Calculated properties

Q: What does r2SCAN+rVV10 give for H-saturated 4H-SiC(000-1) (one H on each topmost C) after 4.1 HCl/nm² of adsorption (in-plane supercell area: 0.98 nm2) (remark: a rebuilt layer, which a real surface needn't reach; from a provisional projection; on the hexagonally stacked one of this polytype's two terraces)?
A: The mean ICOHP per H–C bond, added H with 1 C neighbours is -9.12 eV and the ICOBI bond index of the H–C bonds, averaged over added H with C coordination number 1 is 0.90.

Q: What does HSE06 ΔSCF on r2SCAN geometries give for an In atom (with a share of the trapped electrons; neighbours O at 2.08, 2.18 and 2.24 Å; nearest metal In at 2.97 Å; 1.56 Å from the defect) at an O vacancy (charge 0; the missing O was bonded to 3 In; nearest metals In at 1.6 Å, In at 2.2 Å, In at 2.6 Å, In at 2.8 Å and Ga at 3.0 Å) in amorphous oxide of In and Ga in the atomic ratio 3:1 (remark: not checked against measurements; a learned potential made the glass)?
A: The In 3d core-level binding energy shift relative to the In average in the defect-free film is -0.09 eV.

Task: estimate the harmonic transition-state theory on rev-vdW-DF2 result for AlH(CH2CHCH2)* → Al(CH2CHCH2)* + H* on the Al-terminated Ni2Al3(10-11) surface (remark: this method missed its lab check on barriers).
Answer: log₁₀ of the forward rate constant kf (s⁻¹) at 200 °C 9.7, log₁₀ of the forward rate constant kf (s⁻¹) at 300 °C 10.3, log₁₀ of the forward rate constant kf (s⁻¹) at 400 °C 10.8 and log10(k_rev/s⁻¹) at 300 °C, per site at unit coverages 10.9

Q: What does transition-state theory on r2SCAN+rVV10 give for the reaction Si-O + H2S → Si-SH + H-O of one molecule with one Si-O bond in organosilicate glass (SiCOH) with CH2 as a quarter of its bridges (modelled as Si32C16O48H32) (at one 1.63 Å bond picked for a low transition state, with the attacked Si bonded to 3 O and 1 C, and the leaving O to 2 Si at an angle of 138° to the bond) (remark: not checked against measurements; the glass is a bond-switching model; rough, as the saddle's unstable mode wasn't resolved; no tunnelling or back reaction)?
A: The pre-exponential factor including the ZPE term at 900 °C (log10 of the value in s⁻¹) is 10.8.

Q: What does HSE06 on r2SCAN geometries give for a Zn atom (bonded to 4 O at 1.95 to 2.07 Å) in amorphous In-Ga-Zn-O (In:Ga:Zn = 3:1:1) (defect-free quenched configuration #5) (remark: such values missed their lab check; a learned potential made the glass; the sign means little, as η is near 1)?
A: The C_Q(⁶⁷Zn) is -18.0 MHz.

Task: estimate the r2SCAN+rVV10 result for a vacuum-separated Hf0.5Zr0.5O2 (101) slab containing 6 cation planes and constructed from the tetragonal structure (space group P42/nmc) (indexed on a 3.6 × 3.6 × 5.2 Å cell, Hf and Zr in alternate planes, 1×2 cell, bare, doped with 1 Si for Hf per 90 Å² cell, dopants in the middle layers) (remark: not checked against measurements).
Answer: layer-resolved mean bond-vector change on doping, cation layer 1 from the higher-E_vac face of the pristine film 0.11 angstrom, layer-resolved mean bond-vector change on doping, cation layer 2 from the higher-E_vac face of the pristine film 0.13 angstrom, layer-resolved mean bond-vector change on doping, cation layer 3 from the higher-E_vac face of the pristine film 0.17 angstrom, layer-resolved mean bond-vector change on doping, cation layer 4 from the higher-E_vac face of the pristine film 0.10 angstrom, layer-resolved mean bond-vector change on doping, cation layer 5 from the higher-E_vac face of the pristine film 0.04 angstrom and layer-resolved mean bond-vector change on doping, cation layer 6 from the higher-E_vac face of the pristine film 0.02 angstrom

Task: estimate the CCSD(T)//ωB97X-D3(BJ) result for the gas-phase ion-pair formation e⁻ + SnMe2(CF3) → SnMe(CF3)⁻ + CH3⁺ + e⁻ (remark: not checked against measurements).
Answer: thermochemical onset at 0 K 9.88 eV

Task: estimate the harmonic transition-state theory on r2SCAN+rVV10//rev-vdW-DF2 result for the reaction Hf(CH3)(NH3)Cp2* → Hf(NH3)Cp2* + CH3* on Hf/N-terminated HfN(100) (remark: the same calculation in rev-vdW-DF2 missed its lab check on barriers; only an estimate, as no saddle converged).
Answer: log₁₀ of the forward rate constant kf (s⁻¹) at 200 °C 7.6, log₁₀ of the forward rate constant kf (s⁻¹) at 300 °C 8.5, log₁₀ of the forward rate constant kf (s⁻¹) at 400 °C 9.2 and log10(k_rev/s⁻¹) at 300 °C, per site at unit coverages -5.9

Q: What does DD-PBE0 on HSE06 geometries give for Mg on Si's site next to Ti on Si's site in beta-Si3N4 (space group P63/m) (charge -1, spin 1/2, about C1 symmetry, nucleus: Ti with 4 N at 1.77 to 1.91 Å, part of the defect, 4.59 Å from the atom with the most spin) (remark: transition-metal guests' couplings missed their lab check)?
A: The isotropic part of the ⁴⁷Ti hyperfine tensor is 0.10 MHz and the axial component of the ⁴⁷Ti hyperfine tensor, (A∥ − a_iso)/2 is -0.03 MHz.

Q: What does PBE0-D3(BJ)/SMD//B3LYP-D4 give for the aqueous oxidation of the Si-H bond of Si-H at a corner of a ten-atom cage cut from silicon and capped with H, as on a (111) face (a cluster model of silicon) by H2O2 with HF (one-step oxidation mechanism, with 3 additional explicit waters, etchant as a preformed complex at 1 M) (remark: this method missed its lab check; the change with temperature is unreliable)?
A: The log10(k_Eyring/s⁻¹) per bond at 80 °C with 1 mol/L pre-associated etchant is -8.1.

Task: estimate the r2SCAN+rVV10 result for polar Pca2₁ Hf0.5Zr0.5O2 with cation-site Sc and anion-site F fractions of 3.12% and 1.56% respectively (stress-free, Zr16Hf15ScO63F SQS supercell, one configuration).
Answer: mass density 8.067 g/cc and effective infrared-active mode frequency 310 cm⁻¹

Q: What does optB86b-vdW on r2SCAN geometries give for Ga migration by the vacancy mechanism in RhAl (space group Pm-3m) (on Rh's site, paired with a vacancy of Rh) (remark: not checked against measurements; an upper bound; activation energies built on it missed their lab check)?
A: The migration barrier in all three dimensions is 3.23 eV and the peak energy of the highest impurity–vacancy exchange step, measured from the most strongly bound impurity–vacancy pair is 0.93 eV.